Simulation summary

An In atom (with a share of the trapped electrons; neighbours O at 2.03, 2.12 and 2.18 Å; nearest metal Ga at 2.83 Å; 3.03 Å from the defect) at interstitial H (charge -1; as a hydroxyl; nearest metals Ga at 2.6 Å, In at 2.9 Å, In at 3.0 Å, Ga at 3.8 Å and Zn at 3.8 Å) in low-density a-InGaZnO₄ model with ρ = 4.75 g·cm⁻³ was studied in LAK ΔSCF on r2SCAN geometries (remark: not checked against measurements; a learned potential made the glass; metals trap two of the electrons, and in HSE06 such forms are almost never as stable as charge +1; without the cell's charged background, about 0.2 eV higher per unit of positive charge), where its core-level In 3d binding-energy shift (relative to its element's mean in the defect-free film) equals -0.59 eV. An In atom (neighbours O at 2.01, 2.04, 2.22 and 2.51 Å; H at 1.89 Å; nearest metal In at 3.22 Å; 1.89 Å from the defect) at an O vacancy holding one H (charge +1; as H on metal; the missing O was bonded to 2 In and 2 Zn; nearest metals Zn at 2.0 Å, In at 2.2 Å, Zn at 2.2 Å, In at 2.3 Å and Ga at 3.7 Å) in amorphous 5:1:6 indium-gallium-zinc oxide was studied in r2SCAN ΔSCF (remark: not checked against measurements; a learned potential made the glass; without the cell's charged background, about 0.2 eV higher per unit of positive charge), where its core-level In 3d binding-energy shift (relative to its element's mean in the defect-free film) equals 0.20 eV. Substitutional Na on the In site in bixbyite In₂O₃ [#206] (charge -2, on the In site with 6 O at 2.18 Å, atom: In with 6 O at 2.12 to 2.28 Å, 3.3 Å from the defect) was studied in PBEsol ΔSCF on r2SCAN geometries (remark: such values missed their lab check, which had only other elements), where its core-level In 3d binding-energy shift (relative to the same site in the perfect crystal) equals -0.81 eV and its core-level In 3d binding-energy shift (relative to the mean over In's sites in the perfect crystal) equals -0.80 eV. Within LAK ΔSCF on r2SCAN geometries, an In atom (with a share of the trapped electrons; neighbours O at 2.16, 2.19, 2.22, 2.25 and 2.43 Å; nearest metal In at 3.01 Å; 2.09 Å from the defect) at an O vacancy (charge 0; the missing O was bonded to 3 In; nearest metals In at 1.4 Å, In at 2.1 Å, In at 2.2 Å, In at 3.2 Å and In at 3.6 Å) in amorphous In-Ga-Zn oxide (In:Ga:Zn = 10:1:1) (remark: not checked against measurements; a learned potential made the glass) is found to have a core-level In 3d binding-energy shift (relative to its element's mean in the defect-free film) of -0.09 eV. An In atom (with a share of the trapped electrons; neighbours O at 2.18, 2.21, 2.27 and 2.55 Å; nearest metal In at 2.73 Å; 3.71 Å from the defect) at an O vacancy holding one H (charge -1; as H on metal; the missing O was bonded to 3 In and 1 Zn; nearest metals Zn at 1.6 Å, In at 2.1 Å, In at 2.2 Å, In at 3.6 Å and In at 3.7 Å) in amorphous 4:1:1 indium-gallium-zinc oxide was studied in HSE06 ΔSCF on r2SCAN geometries (remark: not checked against measurements; a learned potential made the glass; it may ionize in a larger cell; metals trap two of the electrons, and in HSE06 such forms are almost never as stable as charge +1; includes a lasting rearrangement of the glass; without the cell's charged background, about 0.2 eV higher per unit of positive charge), where its core-level In 3d binding-energy shift (relative to its element's mean in the defect-free film) equals -0.21 eV. An In atom (neighbours O at 2.14, 2.16, 2.17, 2.23, 2.28 and 2.31 Å; nearest metal Zn at 2.79 Å; 3.24 Å from the defect) at interstitial H (charge +1; as a hydroxyl; nearest metals Zn at 2.3 Å, Ga at 2.4 Å, Ga at 2.7 Å, Zn at 2.9 Å and Zn at 3.1 Å) in amorphous In-Ga-Zn oxide (In:Ga:Zn = 1:1:2) was studied in LAK ΔSCF on r2SCAN geometries (remark: not checked against measurements; a learned potential made the glass; includes a lasting rearrangement of the glass; without the cell's charged background, about 0.2 eV higher per unit of positive charge), where its core-level In 3d binding-energy shift (relative to its element's mean in the defect-free film) equals 0.01 eV.